Calculated properties

M-phase (P21/c) HfO2 (001) film with 6 layers of metal ions and vacuum on both sides, 2 H2O adsorbed on each surface per 26 Å² cell by HSE06 on r2SCAN+rVV10 geometries (remark: the same calculation in r2SCAN+rVV10 missed its lab check) -> surface energy σ (mean of both faces, relative to the crystal and free H2O at 0 K) 0.03 J m-2, integral adsorption energy per H2O, starting from the uncovered film (negative for exothermic uptake) -1.300 eV
nonpolar o-phase (Pbcn) ZrO2 (011) film with 8 layers of metal ions and vacuum on both sides, hkl in the 5.0 × 5.6 × 5.2 Å cell setting, 2 H2O/38 Å² adsorbed on each face by r2SCAN on r2SCAN+rVV10 geometries (remark: the same calculation in r2SCAN+rVV10 missed its lab check; the Pbcn crystal isn't quite a minimum; it may have no barrier to the lower form; only metastable) -> surface energy σ (mean of both faces, relative to the crystal and free H2O at 0 K) 0.32 J m-2
nonpolar o-phase (Pbcn) Hf0.5Zr0.5O2 (010) film with 6 layers of metal ions and vacuum on both sides, indices in the a, b, c = 4.9, 5.7, 5.2 Å setting, Hf/Zr alternating plane by plane, after adsorption of 2 H2O per side per 26 Å² cell by r2SCAN on r2SCAN+rVV10 geometries (remark: the same calculation in r2SCAN+rVV10 missed its lab check; it may have no barrier to the lower form; only metastable) -> surface energy σ (mean of both faces, relative to the crystal and free H2O at 0 K) -0.11 J m-2, integral adsorption energy per H2O, starting from the uncovered film (negative for exothermic uptake) -1.235 eV